Crystal & System & Method & Remark & Result \\
\hline
Ir (fcc) sigma-3 (111)[11̄0] symmetric tilt grain boundary containing C & solute coverage of one atom per 0.77 nm² & RPBE & only its sign in r2SCAN was checked against measurements & Rice-Wang change in the work of separation per solute atom (negative if embrittling) (solute left where the cleavage finds it) -0.60 eV \\
interstitial H at the coincidence interface of tetragonal MoSi2(110) with TiN(001) & one solute atom per 1.06 nm², matched at 6:12 surface cells, rotated by 1.7°, TiN strained by 2.7% and -3.8% & r2SCAN meta-GGA & this method missed its lab check; an idealized interface, with no sites tried inside the TiN & Rice-Wang change in the work of separation per solute atom (negative if embrittling) (solute on the MoSi2 fracture surface) -0.50 eV; change in the work of separation per area (solute on the MoSi2 fracture surface) -0.08 J/m² \\
W at the coincidence interface of Ru(0001) with TiN(001) & one solute atom per 1.01 nm², matched at 16:11 surface cells, rotated by 4.3°, TiN strained by 3.1% and -0.2% & r2SCAN meta-GGA & this method missed its lab check; an idealized interface, with no sites tried inside the TiN & Rice-Wang change in the work of separation per solute atom (negative if embrittling) (solute on the TiN fracture surface) 5.64 eV; change in the work of separation per area (solute on the TiN fracture surface) 0.89 J/m² \\
Ta on the Si site at the Σ11 (113)[11̄0] symmetric tilt grain boundary in fluorite CoSi₂ & solute coverage of one atom per 0.94 nm² & DFT (PBEsol) & not checked against measurements; the fracture surfaces are metastable & Rice-Wang change in the work of separation per solute atom (negative if embrittling) (solute left where the cleavage finds it) 0.31 eV \\
Cl substituting for Ru at the Σ5 (210)[001] symmetric tilt grain boundary in CsCl-type RuAl & one solute atom per 1.19 nm² & r2SCAN meta-GGA & not checked against measurements; the host has moments that may be an artifact & Rice-Wang change in the work of separation per solute atom (negative if embrittling) (solute at its most stable site on either fracture surface) -3.26 eV; change in the work of separation per area (solute at its most stable site on either fracture surface) -0.44 J/m²; free-surface segregation energy from a substitutional site in bulk RuAl (negative if bound) (solute at its most stable site on either fracture surface) -4.63 eV \\
Ta at the coincidence interface of Cu(111) with N-terminated TiN(111) & one solute atom per 0.66 nm², matched at 4:3 surface cells, rotated by 30°, TiN strained by -2.4% and -2.4% & r2SCAN meta-GGA & this method missed its lab check; an idealized interface, with no sites tried inside the TiN; the two sides sheared, so it depends on the coverage & Rice-Wang change in the work of separation per solute atom (negative if embrittling) (solute on the TiN fracture surface) -0.95 eV; change in the work of separation per area (solute on the TiN fracture surface) -0.23 J/m² \\
C_i at the RuAl(110)/Ti(0001) CSL interface & one impurity atom per 1.26 nm², near-coincidence match of 10:18 surface cells, in-plane rotation 5.3°, misfit accommodated by straining the titanium -2.2% and -4.2% & DFT (PBEsol) & the same calculation in r2SCAN missed its lab check; an idealized interface, with no sites tried inside the Ti; a lower, rearranged form isn't counted; the conductor would break within itself first & Rice-Wang change in the work of separation per solute atom (negative if embrittling) (solute on the Ti fracture surface) 0.02 eV \\
B on an interfacial Si site (coincidence interface, Si-terminated CoSi₂(111) / N-terminated WC-type TaN(0001)) & areal solute density 1/0.86 nm⁻², commensurate 7:12 surface cells, θ = 10.9°, ε(TaN) = -2.2%, -2.2% & r2SCAN meta-GGA & this method missed its lab check; an idealized interface, with no sites tried inside the TaN; a lower structure may exist; the clean interface may be only metastable; the conductor would break within itself first; the fracture surfaces are metastable & Rice-Wang change in the work of separation per solute atom (negative if embrittling) (solute on the TaN fracture surface) -1.14 eV; change in the work of separation per area (solute on the TaN fracture surface) -0.21 J/m² \\